Calculated properties

When a neutral carbon monovacancy in HfTi₃C₄ (R3̄m) is calculated with r²SCAN with the RPA's correction, the energy of a vacancy of the most electronegative element with the RPA's correction is 0.89 eV.
We ran r²SCAN with the RPA's correction on a neutral oxygen monovacancy in Sc₄Zr₃O₁₂ (scandium zirconate) (R3) and found that its energy of a vacancy of the most electronegative element with the RPA's correction is 6.62 eV.
We ran r²SCAN with the RPA's correction on a neutral O vacancy in Hf3GeO8 (I-42m) and found that its energy of a vacancy of the most electronegative element with the RPA's correction is 4.54 eV.